| compound | symmetry | system | method | result |
|---|---|---|---|---|
| 2H-tungsten(IV) selenide | - | substitutional Cl on the Se site complexed with substitutional Re on the W site | HSE06 hybrid DFT | total magnetic moment in charge state +2 0 μB; total magnetic moment in charge state +1 1 μB; total magnetic moment in charge state 0 0 μB |
| zinc hexafluoroantimonate (001) | P-1, triclinic | terminated by F over F, F and Sb | r2SCAN+rVV10 | out-of-plane displacement of outer fluorine atoms (positive away from the slab centre) 0.01 Å |
| strontium calcium tin oxide (Sr3CaSn4O12) | Pm, monoclinic | (010) facet, terminated by O over O and 2 Sn, from the bulk band edges | r2SCAN meta-GGA | electron affinity χ 3.57 eV |
| lanthanum scandium aluminum oxide (La2ScAlO6) | P21/c, monoclinic | substitutional Mg on the La site | r2SCAN with HSE06 band edges | number of singly occupied orbitals in the +1 charge state 0.00; number of singly occupied orbitals in the 0 charge state 1; number of singly occupied orbitals in the -1 charge state 0.00 |